## amorphous InGaZnO4 with a low mass density of 5.53 g cm⁻³, O atom (bonded to 1 In, 1 Ga and 1 Zn; to 1 In, 1 Ga and 2 Zn without the defect; 2.83 Å from the defect) at an O vacancy holding one H (charge +1; as H on metal; the missing O was bonded to 1 In and 2 Zn; nearest metals Zn at 1.5 Å, Zn at 1.6 Å, In at 2.5 Å, Ga at 2.9 Å and Zn at 3.4 Å)
HSE06 on r2SCAN geometries results
remark: such values missed their lab check; a learned potential made the glass; the sign means little, as η is near 1
¹⁷O quadrupole coupling constant (C_Q): 3.43 MHz

## amorphous In-Ga-Zn-O (In:Ga:Zn = 1:2:1), O atom (bonded to 1 In, 2 Ga and 1 Zn at 1.85 to 2.44 Å), defect-free, quenched sample 1
HSE06 on r2SCAN geometries results
remark: such values missed their lab check; a learned potential made the glass; the sign means little, as η is near 1
¹⁷O quadrupole coupling constant (C_Q): -3.41 MHz

## amorphous Ga2O3, O atom (bonded to 3 Ga; 2.73 Å from the defect) at interstitial H (charge +1; as a hydroxyl; nearest metals Ga at 2.3 Å, Ga at 2.4 Å, Ga at 2.4 Å, Ga at 2.8 Å and Ga at 3.0 Å)
LAK on r2SCAN geometries results
remark: such values missed their lab check; a learned potential made the glass
¹⁷O quadrupole coupling constant (C_Q): -3.48 MHz

## amorphous indium zinc oxide with an atomic In:Zn ratio of 2:1, O atom (bonded to 2 In and 2 Zn; 3.64 Å from the defect) at an O vacancy (charge 0; the missing O was bonded to 3 In and 1 Zn; nearest metals In at 1.7 Å, Zn at 1.8 Å, In at 2.2 Å, In at 3.0 Å and In at 3.3 Å)
r²SCAN results
remark: such values missed their lab check; a learned potential made the glass; it may ionize in a larger cell
¹⁷O quadrupole coupling constant (C_Q): 1.95 MHz
quadrupole asymmetry parameter η: 0.76

## amorphous In-Ga oxide (In:Ga = 1:5), O atom (bonded to 1 In and 2 Ga at 1.85 to 2.10 Å), defect-free, quenched sample 2
r²SCAN results
remark: such values missed their lab check; a learned potential made the glass
¹⁷O quadrupole coupling constant (C_Q): 4.74 MHz
quadrupole asymmetry parameter η: 0.19

## amorphous In-Ga-Zn-O (In:Ga:Zn = 5:1:3), O atom (bonded to 3 In and 1 Zn; 3.19 Å from the defect) at an O vacancy (charge 0; the missing O was bonded to 3 In and 1 Ga; nearest metals In at 2.0 Å, In at 2.1 Å, In at 2.3 Å, Ga at 2.6 Å and In at 3.5 Å)
LAK on r2SCAN geometries results
remark: such values missed their lab check; a learned potential made the glass; it may ionize in a larger cell
¹⁷O quadrupole coupling constant (C_Q): 1.55 MHz

## amorphous In-Ga-Zn oxide (In:Ga:Zn = 4:1:1), O atom (neighbours Ga at 1.90 Å (which has 6 O), Zn at 1.96 Å (5 O), In at 2.02 Å (5 O); 3.18 Å from the defect) at an O vacancy (charge +2; the missing O was bonded to 3 In and 1 Zn; nearest metals In at 2.4 Å, In at 2.6 Å, Zn at 2.6 Å, In at 2.7 Å and In at 3.3 Å)
HSE06 on r2SCAN geometries results
remark: such values missed their lab check; a learned potential made the glass
¹⁷O quadrupole coupling constant (C_Q): -5.30 MHz
quadrupole asymmetry parameter η: 0.81

## amorphous In-Ga-Zn-O (In:Ga:Zn = 1:3:6), O atom (neighbours Ga at 1.84 Å (which has 3 O), Ga at 1.87 Å (4 O), Zn at 1.97 Å (5 O); 2.88 Å from the defect) at an O vacancy holding two H (charge 0; as two H on metals; the missing O was bonded to 1 In, 1 Ga and 1 Zn; nearest metals Ga at 2.2 Å, Zn at 2.2 Å, In at 2.3 Å, Zn at 3.3 Å and Zn at 3.5 Å)
r²SCAN results
remark: such values missed their lab check; a learned potential made the glass
¹⁷O quadrupole coupling constant (C_Q): 4.43 MHz
quadrupole asymmetry parameter η: 0.57

## amorphous gallium zinc oxide with an atomic Ga:Zn ratio of 2:1, O atom (bonded to 3 Ga; 2.59 Å from the defect) at an O vacancy (charge 0; the missing O was bonded to 1 Ga and 2 Zn; nearest metals Zn at 1.3 Å, Ga at 1.8 Å, Zn at 2.8 Å, Ga at 3.0 Å and Zn at 3.1 Å)
r²SCAN results
remark: such values missed their lab check; a learned potential made the glass; includes a lasting rearrangement of the glass
¹⁷O quadrupole coupling constant (C_Q): 4.98 MHz
quadrupole asymmetry parameter η: 0.65

## amorphous In-Ga-Zn-O (In:Ga:Zn = 1:3:2), O atom (bonded to 1 Ga and 2 Zn; 2.63 Å from the defect) at an O vacancy holding one H (charge -1; as H on metal; the missing O was bonded to 3 Ga; nearest metals Ga at 1.6 Å, Ga at 1.8 Å, Ga at 2.1 Å, Ga at 3.4 Å and Ga at 3.6 Å)
HSE06 on r2SCAN geometries results
remark: such values missed their lab check; a learned potential made the glass; metals trap two of the electrons, and in HSE06 such forms are almost never as stable as charge +1
¹⁷O quadrupole coupling constant (C_Q): 5.79 MHz

## amorphous In-Ga-Zn-O (In:Ga:Zn = 2:1:1), O atom (bonded to 2 In and 2 Zn at 1.93 to 2.33 Å), defect-free, quenched sample 1
HSE06 on r2SCAN geometries results
remark: such values missed their lab check; a learned potential made the glass; the sign means little, as η is near 1
¹⁷O quadrupole coupling constant (C_Q): 2.37 MHz

## amorphous In-Ga-Zn-O (In:Ga:Zn = 3:1:2), O atom (bonded to 1 In, 1 Ga and 1 Zn; 2.99 Å from the defect) at interstitial H (charge -1; as H on metal; nearest metals Ga at 1.6 Å, In at 2.2 Å, Zn at 3.2 Å, Zn at 3.3 Å and Zn at 3.3 Å)
HSE06 on r2SCAN geometries results
remark: such values missed their lab check; a learned potential made the glass; usually not the lowest form at this charge
¹⁷O quadrupole coupling constant (C_Q): 4.04 MHz

## amorphous In-Ga-Zn-O (In:Ga:Zn = 3:1:1), O atom (bonded to 2 In and 1 Ga; 3.39 Å from the defect) at interstitial H (charge +1; as a hydroxyl; nearest metals Ga at 2.5 Å, Zn at 2.6 Å, In at 2.7 Å, In at 2.9 Å and In at 3.1 Å)
HSE06 on r2SCAN geometries results
remark: such values missed their lab check; a learned potential made the glass
¹⁷O quadrupole coupling constant (C_Q): 4.79 MHz

## amorphous In-Ga-Zn-O (In:Ga:Zn = 4:2:3), O atom (bonded to 4 In; 2.84 Å from the defect) at an O vacancy (charge 0; the missing O was bonded to 3 In; nearest metals In at 1.5 Å, In at 2.1 Å, In at 2.5 Å, Zn at 2.8 Å and Zn at 3.3 Å)
r²SCAN results
remark: such values missed their lab check; a learned potential made the glass
¹⁷O quadrupole coupling constant (C_Q): -3.05 MHz
quadrupole asymmetry parameter η: 0.67

## amorphous indium gallium oxide with an atomic In:Ga ratio of 2:1, O atom (bonded to 1 In and 2 Ga; to 2 In and 1 Ga without the defect; 2.04 Å from the defect) at an O vacancy (charge +2; the missing O was bonded to 1 In and 2 Ga; nearest metals Ga at 2.3 Å, Ga at 2.4 Å, In at 2.4 Å, Ga at 3.1 Å and Ga at 3.1 Å)
LAK on r2SCAN geometries results
remark: such values missed their lab check; a learned potential made the glass; the structure isn't a minimum in HSE06; includes a lasting rearrangement of the glass
¹⁷O quadrupole coupling constant (C_Q): 4.71 MHz

## amorphous In-Zn oxide (In:Zn = 5:1), O atom (bonded to 4 In at 2.12 to 2.52 Å), defect-free, quenched sample 1
LAK on r2SCAN geometries results
remark: such values missed their lab check; a learned potential made the glass
¹⁷O quadrupole coupling constant (C_Q): -1.86 MHz